Calculations on GaBP2 (P3m1) with DFT-LDA (remark: doubtful: the gap is so narrow that the bands may be crossed or inverted) yield a calculated energy band gap of 0.1 eV.